## InMe3 adsorbed on Si(110), with one H on each top Si atom, coverage 0.80 per nm², intact
ωB97M-V//r2SCAN+rVV10 results
remark: not checked against measurements
adsorption energy E_ads (negative = exothermic): -0.51 eV

## gas-phase reaction GaF3(py) → GaF3 + pyridine, py: pyridine
a collision-limit estimate on ωB97M(2)//PBE0-D3(BJ) results
remark: not checked against measurements
upper limit of log10 k∞ (k∞ in s⁻¹) at 200 °C: -0.8
upper limit of log10 k∞ (k∞ in s⁻¹) at 300 °C: 2.4
upper limit of log10 k∞ (k∞ in s⁻¹) at 400 °C: 4.7

## clean NiAl(110), Cl atom (bonded to Si; one of 2 alike) of intact adsorbed SiCl2, coverage 1.08 per nm²
RPBE ΔSCF on r2SCAN+rVV10 geometries results
remark: its lab check passed, but had no case like this
Cl 2p3/2 binding energy (referenced to the Fermi level, calibrated to one measured line): 198.93 eV

## hydroxylated monoclinic HfO₂ (1̄11) facet with 2.3 terminal OH and 2.3 μ-OH groups per nm², surface Hf atom (bonded to 6 O, and to Cl of the adsorbate; 1.8 Å below the adsorbate-free surface's top heavy atom; one of 2 alike) beside intact adsorbed SiCl4, coverage 0.76 per nm²
r2SCAN ΔSCF on r2SCAN+rVV10 geometries results
remark: its lab check passed, but had no case like this; its calibration, in a metal, may not carry over; at best metastable, as a reacted form is lower; less sure for a transition metal in a compound
Hf 4f7/2 BE (vs. E_vac of the adsorbate-free surface, one-point calibration to experiment): 21.39 eV